First-principles data

* aqueous half-reaction [MoO2F3(H2O)]⁻ + e⁻ ⇌ [MoOF3(OH)2]²⁻: PBE0-D3(BJ)/SMD//B3LYP-D4 with 12 explicit outer waters (remark: the method's mean absolute error on like measurements is 0.19 V) standard-state reduction potential referenced to SHE -0.13 V
* the reaction SiH3SiH2SiH2* → SiH2SiH2* + SiH3* on Si-terminated ZrSi2(021) (axes c < a < b): rev-vdW-DF2 (remark: not checked against measurements) reaction energy relative to isolated adsorbed species, without coadsorbate interactions -1.63 eV
* the gas-phase dissociative ionization e⁻ + B2Cl4 → BCl2⁺ + BCl2 + 2 e⁻, parent molecule: diboron tetrachloride: B2GP-PLYP-D3(BJ)//ωB97X-D3(BJ) (remark: not checked against measurements) thermochemical reaction threshold ΔE(0 K) 11.57 eV
* amorphous Si2N2O with 1.7 × 10¹⁴ NH2/cm², 3.4 × 10¹⁴ OH/cm² and 3.4 × 10¹⁴ NH/cm², etch step (*NH)2(*O)SiF + HF(g) → (*NH)2SiF2 + *OH (HF breaking the Si-O back bond), reactant geometry at the Si center: r(Si-F) = 1.59 Å, r(Si-O) = 1.64 Å, r(Si-N) = 1.69, 1.71 Å, the 1.64 Å bond dissociates, in-plane cell area 1.18 nm²: HSE06-D3(BJ)//r2SCAN+rVV10 (remark: not checked against measurements; one patch of a glass that a learned potential made; one site of one small amorphous model; the surface is metastable, as it has a lower form) energy of adsorption before reaction (negative = favourable) -0.40 eV, ΔE_rxn (separated reactants → product, best site found) -0.71 eV
* Br-atom loss on electron ionization of gaseous SeOBr2 (products: SeOBr⁺ + Br + 2 e⁻): B2GP-PLYP-D3(BJ)//ωB97X-D3(BJ) (remark: not checked against measurements) thermochemical reaction threshold ΔE(0 K) 10.92 eV
* gaseous Mo(O)H2, name: dihydridooxomolybdenum: ωB97M-V//ωB97X-D3(BJ) (remark: the singlet is spin-contaminated, so the true gap is probably about twice this) triplet-to-singlet electronic energy change 0.33 eV
* hydroxylated monoclinic HfO2(-111), with 2.3 terminal OH and 2.3 bridging OH per nm², reaction HfCl4 → HfCl3* + Cl*, 1.31 nm² cell, gas at 10 Pa: transition-state theory on HSE06-D3(BJ)//r2SCAN+rVV10 (remark: r2SCAN+rVV10 missed its lab check on sticking probabilities; a higher saddle may lie on the way; other bonds change too) log k (base 10, k in s⁻¹) for the surface reaction from the adsorbed state at 250 °C 8.8
* the reaction CH3NC* → CH2NC* + H* on W(110): RPBE//rev-vdW-DF2 (remark: not checked against measurements) reaction energy relative to isolated adsorbed species, without coadsorbate interactions 0.15 eV